Calculated properties

| formula | symmetry | method | average DOS within approximately ±0.4 eV of the Fermi level [states/eV per atom] | highest phonon frequency at q = 0 for the cell used in the calculation [cm-1] |
|---|---|---|---|---|
| molybdenum monoarsenide | P6̄m2 | HISS | 0.313 | 323.0 |